Calculated properties

Crystal	Case	Functional	Remark	Result
freestanding HfO2 membrane with (001) faces and 8 cation layers, derived from the monoclinic P21/c polymorph	in-plane lattice relaxed, with areas as cut, bare	r²SCAN+rVV10	not checked against measurements	average bond length of 2-fold coordinated surface O 2.00 Å; average Bader charge on surface O atoms bonded to 2 cations -1.26 e; average bond length of 3-fold coordinated surface O 2.05 Å; average Bader charge on surface O atoms bonded to 3 cations -1.29 e; average bond length of 4-fold coordinated surface O 2.22 Å; average Bader charge on surface O atoms bonded to 4 cations -1.37 e
a free-standing (111) film of 5 cation layers cut from polar orthorhombic (Pca21) Hf0.5Zr0.5O2	polar axis c, Hf and Zr in alternate planes, 1×2 cell, with 1 × (O²⁻ added on the positive face and O²⁻ taken off on the negative face) per 91 Å² cell	r²SCAN+rVV10	not checked against measurements	⟨d_M–O⟩ for μ_2-O at the positive polar surface 2.01 Å; ⟨q_Bader⟩ of O_2c at the positive polar surface -1.27 e; ⟨d_M–O⟩ for μ_3-O at the positive polar surface 2.15 Å; ⟨q_Bader⟩ of O_3c at the positive polar surface -1.33 e; ⟨d_M–O⟩ for μ_4-O at the positive polar surface 2.21 Å; ⟨q_Bader⟩ of O_4c at the positive polar surface -1.34 e
unsupported 2-cation-layer (001) slab cleaved from ferroelectric o-ZrO2 (Pca21)	polar axis c, bare, faces named by its polarization as cut	r²SCAN+rVV10	not checked against measurements; the film left that phase as it relaxed, and what it became depends on the search	mean d(M–O_2c) at the P⁻ surface 2.02 Å; mean Bader charge q_B of oxygen with 2 cation neighbours at the negatively polarised face -1.28 e; mean d(M–O_3c) at the P⁻ surface 2.09 Å; mean Bader charge q_B of oxygen with 3 cation neighbours at the negatively polarised face -1.32 e